Calculated properties

According to revPBE+D3, Rh has an incompressibility of 292 GPa. Measurements on Rh (Fm-3m) find a bulk modulus of 282 GPa (fcc).
At the revPBE level, kagome Sn<sub>2</sub>Fe<sub>3</sub> shows a spin contribution to the Fe magnetic moment of 2.21 Bohr magnetons. In experiments on it, the ordered moment is 2.02 μB (rhombohedral, for Fe, 4.2 K).
At the PBE0 level, CoPS3 [C2/m] shows a heat of formation of -0.5 eV/atom.
According to RPA, CaC2 [I4/mmm] (on the r2SCAN structure) has a heat of formation of -0.2 eV/atom. When it is measured, the formation enthalpy is -0.207 eV/atom (C11, 298 K).